When La3Pd4Al2 (C2/m) is calculated with DFT-r2SCAN, the states at the Fermi level per eV per atom of its element (La 5d) is 0.86, the states at the Fermi level per eV per atom of its element (La 4f) is 0.084, the states at the Fermi level per eV per atom of its element (Pd 4d) is 0.21 and the states at the Fermi level per eV per atom of its element (Al 3p) is 0.65.
We ran r²SCAN+rVV10 on CeGaTe2 (P2_1/m) and found that its sizes of spin moments (with spin-orbit coupling, Ce) is 1.00 μB.
When AgCoScF6 (P-31c) is calculated with r²SCAN+U, the energy above hull is 54 meV/atom and the density is 4.18 g/cm³.
When Na2Ga2Te3 (C2/m) is calculated with r²SCAN+rVV10, the calculated band gap is 1.56 eV.